DFT results

HSE gives the (Cl_O + Sc_Zr) complex in baddeleyite (O2Zr) (charge -1, spin 1/2, on the O site with 3 Zr at a mean 2.09 Å, about C1 symmetry, nucleus: Cl with 1 Sc at 2.40 Å, 2 Zr at 2.44 to 2.56 Å and 3 O at 2.69 to 2.74 Å, part of the defect, 2.44 Å from the atom with the most spin) (remark: the isotropic part lacks core polarization; in a test radical the isotropic part was over 25% off the all-electron value) a ³⁵Cl isotropic hyperfine coupling constant of -2.25 MHz and a b(³⁵Cl) (with A∥ = a + 2b) of 0.42 MHz.